{"compound": "bare α-Al2O3 (0001) substrate", "system": "surface Al atom (bonded to 3 O, and to Cl of the adsorbate; 0.3 Å above the adsorbate-free surface's top heavy atom; one of 3 alike) beside intact adsorbed TaCl5, surface concentration Γ = 0.73 nm⁻²", "method": "PBEsol ΔSCF on r²SCAN+rVV10 geometries", "remark": "its lab check passed, but had no case like this", "binding energy offset of the aluminum 2p3/2 photoemission peak from the substrate's own peak [eV]": 0.27}